First-principles data

compound  symmetry  case  functional  remark  result
ordered ZnSe0.8S0.2  R3m  -  r²SCAN+U, scaled to measurement  -  Mn²⁺ emission energy (r2SCAN+U) 2.24 eV
delafossite YCuO2  R-3m  -  DFT (r2SCAN)  -  V/N 15.3 Å³ per atom
In2TeSe4  I4/m  -  r²SCAN+rVV10  -  calculated density 5.61 g/cm³; E_hull (compound itself excluded from the hull) -2 meV/atom; cohesive energy E_c 3.15 eV/atom
ScHf4N5  R-3m  -  DFT (r2SCAN)  -  shear modulus 171 GPa; elastic modulus 423 GPa
Lu2Tc3Ge  P63/mmc  -  DFT (r2SCAN)  -  E_f -0.43 eV/atom
AlCa2LiAs2Se  P2/m  -  DFT (r2SCAN)  -  calculated density 3.61 g/cm³; E_hull (compound itself excluded from the hull) -31 meV/atom; cohesive energy E_c 3.93 eV/atom
Nb2SiP2  Pmmn  -  DFT (r2SCAN)  -  net magnetic moment μ 0.00 μ_B/atom
V12Co8ZnSi3  R-3m  -  DFT (r2SCAN)  -  V/N 12.2 Å³ per atom
ordered Mg0.75Zn0.25Te  Pmn21  -  r²SCAN+rVV10  -  E_f -0.89 eV/atom
ZrHfInLiS6  C2/c  -  r²SCAN+rVV10  -  E_f -1.51 eV/atom
AlZr3N2  P63/mmc  (10-10) surface  DFT (r2SCAN)  on (10−10), with the saddle 0.54 eV below the gas  dissociative adsorption barrier of gas-phase H2O (r2SCAN) 0.00 eV
Ag3Pr3Sb4  I-43d  -  r²SCAN+rVV10  -  B_0 75 GPa
Pd8B  Fm-3m  -  DFT (r2SCAN)  -  calculated density 11.12 g/cm³; cohesive energy E_c 4.45 eV/atom; DOS at E_F 0.851 per eV per atom
VMgO2  Fd-3m  -  hybrid DFT (HSE06)  -  maximum atomic magnetic moment μ_max 2.18 μB; J_s 0.00 T; magnetic energy difference ΔE = E_other − E_FM (lowest-energy other order) -254 meV per magnetic atom
Ba4AgMo5O20  P-1  -  r²SCANh  -  V/N 16.2 Å³ per atom
GaMo5(12-32) surface  P-3m1  -  DFT (r2SCAN)  -  surface energy 2.75 J/m²